crystal  space group  system  theory  result
2H-molybdenum disulfide  P6_3/mmc  neutral Mo on the S site (Mo(S)), 24-atom host supercell  rev-vdW-DF2  mean outward shift of the defect site's first shell of neighbours -0.059 Å; largest shift of a host atom 0.084 Å
Y3Sc2InP6  P3m1  neutral Y-site vacancy (V(Y)) (site 3 of 3), 48-atom host supercell  r²SCAN  mean outward shift of the defect site's first shell of neighbours 0.050 Å; largest shift of a host atom 0.079 Å
Pt2Si3  P6_3/mmc  neutral Pt-site vacancy (V(Pt)), 30-atom host supercell  GGA-PBEsol  mean outward shift of the defect site's first shell of neighbours -0.133 Å; largest shift of a host atom 0.599 Å
NaCrSSe  R3m  neutral S-site vacancy (V(S)), 28-atom host supercell  GGA-PBE  mean outward shift of the defect site's first shell of neighbours 0.164 Å; largest shift of a host atom 0.166 Å
Mo3Ag  P2/m  neutral Ag on the Mo site (Ag(Mo)) (14-fold site), 24-atom host supercell  r²SCAN  mean outward shift of the defect site's first shell of neighbours 0.012 Å; largest shift of a host atom 0.108 Å
Pt3PdGeSi3  Pm  neutral Si vacancy (next to 2 Pd, 4 Pt and 2 Si), 32-atom cell  r²SCAN  mean outward shift of the defect site's first shell of neighbours 0.019 Å; largest shift of a host atom 0.138 Å
MgHfTa2O8  P2  neutral Ta-site vacancy (V(Ta)) (site 1 of 2), 24-atom host supercell  GGA-PBE  mean outward shift of the defect site's first shell of neighbours 0.219 Å; largest shift of a host atom 0.361 Å
ordered Ga0.6Al0.4As  P1  neutral As-site vacancy (V(As)) (site 3 of 5), 30-atom host supercell  GGA-PBEsol  mean outward shift of the defect site's first shell of neighbours -0.296 Å
ordered HfNCl0.5Br0.5  R3m  neutral Hf-site vacancy (V(Hf)) (site 2 of 2), 24-atom host supercell  PBE+D3(BJ)  mean outward shift of the defect site's first shell of neighbours 0.145 Å; largest shift of a host atom 0.168 Å
lithium hexafluoromanganate(IV) (Li2MnF6)  P4_2/mnm  neutral Li-site vacancy (V(Li)), 36-atom host supercell  GGA-PBEsol  mean outward shift of the defect site's first shell of neighbours 0.057 Å; largest shift of a host atom 0.125 Å
orthorhombic bismuth vanadate  -  neutral Bi on the vanadium site (Bi(V)), 48-atom host supercell  GGA-PBE  mean outward shift of the defect site's first shell of neighbours 0.270 Å; largest shift of a host atom 0.344 Å
NbW3  Cmmm  neutral W-on-Nb antisite, 36-atom cell  r²SCAN  mean outward shift of the defect site's first shell of neighbours -0.016 Å; largest shift of a host atom 0.018 Å
AgInSTe  R3m  neutral Ag-on-S antisite, 28-atom cell  GGA-PBEsol  mean outward shift of the defect site's first shell of neighbours 0.060 Å; largest shift of a host atom 0.152 Å
NbSbO5  Cc  neutral O vacancy (next to 1 Nb and 2 Sb), 28-atom cell  GGA-PBE  mean outward shift of the defect site's first shell of neighbours 0.106 Å; largest shift of a host atom 0.415 Å
KRbSn2O3  R-3m  neutral K vacancy, 28-atom cell  GGA-PBE  mean outward shift of the defect site's first shell of neighbours 0.180 Å; largest shift of a host atom 0.180 Å
SnSi5Ge6  P3m1  neutral Ge-site vacancy (V(Ge)) (site 4 of 6), 36-atom host supercell  GGA-PBE  mean outward shift of the defect site's first shell of neighbours -0.625 Å; largest shift of a host atom 2.088 Å